First-principles data

HISS predicts that Ti₃Ga [Pm3̄m] has a calculated band gap of 0.00 eV.
DD-RSH-CAM gives Ca3SeC3 [P-6m2] (+1% biaxial strain in the (0001) plane) a calculated band gap of 2.38 eV.
DD-r2SCANH predicts that GaAl₅PAs₅ [P3m1] (-2.4% (0001) biaxial strain) has a calculated band gap of 2.11 eV.
PBEsol predicts that SiSn [P-6m2] (at 3 GPa) has a calculated band gap of 0.16 eV.
HSEsol gives Zr₂CoIr₃In₂ [C222] a calculated band gap of 0.00 eV.
BEEF-vdW predicts that ordered Sn₀.₅Ge₀.₅Se₀.₅Te₀.₅ [R3m] has a calculated band gap of 0.57 eV.
DD-RSH-CAM gives Sn₂ZrF₈ [C2/m] (+2.4% equibiaxial strain in (001), other strain components zero) a calculated band gap of 7.11 eV.
rVV10 gives Hf₂SnS₂Se₄ [P3m1] a calculated band gap of 0.34 eV.
TPSS gives SrMgNH [R3m] a calculated band gap of 1.53 eV.
DD-RSH-CAM gives ordered Rb₀.₅K₀.₅LiSe [P4mm] (-3% (110) biaxial strain) a calculated band gap of 4.52 eV.
HSE06 predicts that Ba2HgS2Br2 [C2/m] has a calculated band gap of 3.99 eV.
HSE06 gives ordered Ba₀.₅Sr₀.₅Al₂S₂Se₂ [C222] (P = 2 GPa) a calculated band gap of 4.41 eV.
OFR2 gives Ta2PdAu3 [P4mm] a calculated band gap of 0.00 eV.
RS-DDH predicts that ordered AlSiTe₀.₅S₀.₅ [P2/m] has a calculated band gap of 1.67 eV.
HSE06 predicts that barium peroxide (BaO₂) [Cmcm] (-3.6% [010] uniaxial strain, lateral dimensions fixed) has a calculated band gap of 4.31 eV.
HISS predicts that B1 cadmium(II) oxide (+1.2% (001) biaxial strain) (remark: doubtful) has a calculated band gap of 1.79 eV. Measurements on unstrained CdO (Fm-3m) find an optical gap of 2.1 eV (mostly optical data, may exceed electronic gap).
HISS gives TaGe [I4₁md] (cell parameters taken from TaP) a calculated band gap of 0.00 eV.
r2SCAN+SOC predicts that TiPtAl [P63/mmc] (+1.2% uniaxial strain along [11-20]) has a calculated band gap of 0.00 eV.
HSE06 predicts that InGa3As4 [Pm] has a calculated band gap of 0.79 eV. Experimentally, In0.25Ga0.75As (alloy, F-43m) has a band gap of 1.18 eV (film, strained on GaAs, optical measurement).
PBEsol+DMFT gives Ti₃Cu₄ [I4/mmm] (-1% uniaxial deformation along [001]) a calculated band gap of 0.00 eV.
HSE06@PBE predicts that WSTe [R3m] (P = 0.5 GPa) has a calculated band gap of 0.95 eV.
HISS gives MgZn₂S₃ [Imm2] (cell parameters taken from MgZn₂Se₃) a calculated band gap of 3.51 eV.
RS-DDH gives fergusonite lutetium niobate a calculated band gap of 5.81 eV.
HSEsol predicts that D019 WCo₃ [P6₃/mmc] (-3% (0001) biaxial strain) has a calculated band gap of 0.00 eV.
ωB97X predicts that Ga₄NP₃ [P4̄m2] has a calculated band gap of 5.90 eV.
PBEsol predicts that Ca2HfZrSb2P2 [P2/m] has a calculated band gap of 0.00 eV.
HSEsol predicts that Zr₃Au₃Cu₂ [P6̄2m] has a calculated band gap of 0.00 eV.
B3LYP+SOC predicts that SrHOI [P6₃mc] (P = 1.5 GPa) has a calculated band gap of 4.79 eV.
HSE06 gives La₂PdZnAs₂O₂ [P4̄m2] (+1.6% (110) biaxial strain) a calculated band gap of 0.00 eV.
PBEsol0 gives SrLa2PbO6 [R-3] (on the lattice of SrLa2SnO6) a calculated band gap of 5.04 eV.
GAM gives Ti₆Al₂C [P6̄2m] a calculated band gap of 0.00 eV.
BLYP gives In₅Al₂P₄As₃ [R3m] a calculated band gap of 0.44 eV.